First-principles data

Task: estimate the r2SCAN's bands fitted to HSE06's (with spin-orbit coupling) result for tin(II) selenide (No. 62).
Answer: band-gap energy of the bands employed, from HSE06 with spin-orbit coupling (SOC) 0.74 eV

Q: What does PBE0 give for strontium scandate (No. 63)?
A: The volume per atom is 13 Å³ per atom.

Q: What does r2SCAN meta-GGA give for the (100) surface of Rb2HgSnSe4 (I-42m)?
A: The surface energy is 0.2 J/m^2.

Q: What does r2SCAN meta-GGA give for the (10-14) CaHfN<sub>2</sub> surface (No. 166)?
A: The surface energy is 1.1 J/m^2.